Rh at the Σ5 (310)[001] symmetric tilt grain boundary in fcc Cu, one solute atom per 0.81 nm² by DFT-PBEsol (remark: only its sign in r2SCAN was checked against measurements) → Rice-Wang change in the work of separation per solute atom (negative if embrittling) (solute left where the cleavage finds it) 0.75 eV
Sb on a Si site at the Si-terminated CoSi2(111)/bilayer graphene coincidence interface, solute coverage of one atom per 1.10 nm², surface unit cells matched 3:7, relative rotation 10.9°, 0.1% and 0.1% strain on graphene by r²SCAN+rVV10 (remark: the same calculation in r2SCAN missed its lab check; an idealized interface, with no sites tried inside the graphene) → Rice-Wang change in the work of separation per solute atom (negative if embrittling) (solute on the graphene fracture surface) 4.59 eV, change in the work of separation per area (solute on the graphene fracture surface) 0.67 J/m²
Au at the Σ11 (332)[1-10] symmetric tilt grain boundary in bcc Mo, one solute atom per 0.93 nm² by DFT-PBEsol (remark: only its sign in r2SCAN was checked against measurements) → Rice-Wang change in the work of separation per solute atom (negative if embrittling) (solute at its most stable site on either fracture surface) -0.79 eV
S_Sc at the CSL interface between Al3Sc(111) and wurtzite AlN(000-1) with N termination of the AlN, area per solute 1.16 nm², supercell with 4:13 surface cells, rotation angle 13.9°, in-plane strains in AlN of 3.2% and 3.2% by RPBE (remark: the same calculation in r2SCAN missed its lab check; an idealized interface, with no sites tried inside the AlN; the conductor would break within itself first; the fracture surfaces are metastable; includes a transfer of charge that parted faces wouldn't have) → Rice-Wang change in the work of separation per solute atom (negative if embrittling) (solute on the AlN fracture surface) 0.12 eV
Sn substituting for Si at the (112)[1-10] symmetric tilt grain boundary in C11b WSi2, one solute atom per 0.82 nm² by DFT-r2SCAN (remark: not checked against measurements) → Rice-Wang change in the work of separation per solute atom (negative if embrittling) (solute at its most stable site on either fracture surface) -1.48 eV, change in the work of separation per area (solute at its most stable site on either fracture surface) -0.29 J/m², free-surface segregation energy from a substitutional site in bulk WSi2 (negative if bound) (solute at its most stable site on either fracture surface) -2.43 eV
H interstitial at the Al-terminated θ-CuAl2(001)–Ta-terminated WC-type TaN(0001) coincidence interphase boundary, area per solute 1.08 nm², supercell with 3:15 surface cells, rotation angle 15°, in-plane strains in TaN of 0.1% and -3.7% by DFT-r2SCAN (remark: this method missed its lab check; an idealized interface, with no sites tried inside the TaN; the host has moments that may be an artifact; the conductor would break within itself first; the fracture surfaces are metastable) → Rice-Wang change in the work of separation per solute atom (negative if embrittling) (solute on the TaN fracture surface) -1.46 eV, change in the work of separation per area (solute on the TaN fracture surface) -0.22 J/m²
substitutional Co on Si sites at the (101) twin boundary of C54-TiSi2, A = 0.80 nm² per solute, unit cell set with c > b > a by DFT-r2SCAN (remark: not checked against measurements; the host has moments that may be an artifact) → Rice-Wang change in the work of separation per solute atom (negative if embrittling) (solute left where the cleavage finds it) -0.45 eV, change in the work of separation per area (solute left where the cleavage finds it) -0.09 J/m², free-surface segregation energy from a substitutional site in bulk TiSi2 (negative if bound) (solute left where the cleavage finds it) -1.48 eV
substitutional Cu on an Si site at the coincidence interface between tetragonal MoSi2(110) and O-terminated α-quartz SiO2(0001), area per solute 1.59 nm², supercell with 9:7 surface cells, rotation angle 19°, in-plane strains in SiO2 of 4.4% and 4% by DFT-r2SCAN (remark: this method missed its lab check; an idealized interface, with no sites tried inside the SiO2; the partner has distorted; the fracture surfaces are metastable; the conductor would break within itself first; the bare oxygen-rich face may have a lower form) → Rice-Wang change in the work of separation per solute atom (negative if embrittling) (solute on the MoSi2 fracture surface) -1.07 eV, change in the work of separation per area (solute on the MoSi2 fracture surface) -0.11 J/m²
Pb at the coincidence interface of Cu(111) with N-terminated TiN(111), one solute atom per 0.66 nm², matched at 4:3 surface cells, rotated by 30°, TiN strained by -2.4% and -2.4% by DFT-r2SCAN (remark: this method missed its lab check; an idealized interface, with no sites tried inside the TiN) → Rice-Wang change in the work of separation per solute atom (negative if embrittling) (solute on the Cu fracture surface) -2.50 eV, change in the work of separation per area (solute on the Cu fracture surface) -0.60 J/m²
interstitial C at the coincidence interface of Si-terminated CoSi2(111) with N-terminated WC-type TaN(0001), one solute atom per 0.86 nm², matched at 7:12 surface cells, rotated by 10.9°, TaN strained by -2.2% and -2.2% by RPBE (remark: the same calculation in r2SCAN missed its lab check; an idealized interface, with no sites tried inside the TaN; it's nearly two separate defects in one place; a lower structure may exist; the clean interface may be only metastable; a lower, rearranged form isn't counted; the conductor would break within itself first; the fracture surfaces are metastable) → Rice-Wang change in the work of separation per solute atom (negative if embrittling) (solute on the CoSi2 fracture surface) 1.36 eV
substitutional Ta on the Ir site at the Σ3 (112)[1-10] symmetric tilt grain boundary of CsCl-type IrAl, 1 solute atom per 0.88 nm² by RPBE (remark: not checked against measurements) → Rice-Wang change in the work of separation per solute atom (negative if embrittling) (solute left where the cleavage finds it) -0.20 eV
In segregated to the coincidence interface between Mo(110) and TiN(001), area per solute 0.84 nm², supercell with 12:10 surface cells, rotation angle 26.2°, in-plane strains in TiN of -1.9% and -4.1% by RPBE (remark: the same calculation in r2SCAN missed its lab check; an idealized interface, with no sites tried inside the TiN; the fracture surfaces are metastable) → Rice-Wang change in the work of separation per solute atom (negative if embrittling) (solute on the TiN fracture surface) 0.36 eV
H at the Ir(111)/β-Si3N4(0001) coincidence interface, area per solute 1.60 nm², supercell with 25:3 surface cells, rotation angle 30°, in-plane strains in Si3N4 of 3.2% and 3.2% by RPBE (remark: the same calculation in r2SCAN missed its lab check; an idealized interface, with no sites tried inside the Si3N4; the fracture surfaces are metastable) → Rice-Wang change in the work of separation per solute atom (negative if embrittling) (solute on the Ir fracture surface) 0.40 eV
bcc W Σ5 (310)[001] symmetrical tilt grain boundary with Sn impurity, 1 solute atom per 0.79 nm² by DFT-PBEsol (remark: only its sign in r2SCAN was checked against measurements) → Rice-Wang change in the work of separation per solute atom (negative if embrittling) (solute at its most stable site on either fracture surface) -2.86 eV
P-segregated Ru(0001)/TaN(0001) coincidence interface, with TaN in the WC prototype and N-terminated, area per solute 1.01 nm², supercell with 16:13 surface cells, rotation angle 13.9°, in-plane strains in TaN of 2.2% and 2.2% by RPBE (remark: the same calculation in r2SCAN missed its lab check; an idealized interface, with no sites tried inside the TaN; the fracture surfaces are metastable) → Rice-Wang change in the work of separation per solute atom (negative if embrittling) (solute on the Ru fracture surface) -1.40 eV
Zn substituting for Cu at the (112)[1-10] symmetric tilt grain boundary in θ-CuAl2, one solute atom per 0.83 nm² by DFT-PBEsol (remark: not checked against measurements; the fracture surfaces are metastable) → Rice-Wang change in the work of separation per solute atom (negative if embrittling) (solute at its most stable site on either fracture surface) -0.31 eV